ωB97X-D3(BJ) predicts that the gas-phase MoH(O)$_2$Br + AlH$_3$ ligand-exchange product complex before dissociation into MoH$_2$(O)$_2$ and AlH$_2$Br (singlet) has a ΔS(298 K, 1 bar) relative to separated reactants of -152.1 J/(mol K), an additional inter-reactant O–Al bond distance of 1.81 Å, a bond order (Mayer) of the additional O···Al bonding interaction between the reactants of 0.78 and a total Hirshfeld charge of the reactant 1 fragment of -0.02 e.
r2SCAN on r2SCAN+rVV10 geometries predicts that the reaction Nb-O + H2S → Nb-SH + H-O of one molecule with one Nb-O bond in amorphous phase of Nb$_2$O$_5$ (at one 1.94 Å bond picked as typical, with the attacked Nb bonded to 7 O, and the leaving O to 2 Nb at an angle of 166° to the bond) (remark: barely checked against measurements; a learned potential made the glass; other bonds change too; probably about 0.2 eV too low, to judge by coupled cluster on molecules; the search is unsure in glasses with a metal; the attacked bond doesn't fully break) has a ΔE‡ (relative to the separated gas molecule and glass) of 1.19 eV and an energy barrier relative to the most stable pre-reaction complex at the bond of 0.33 eV.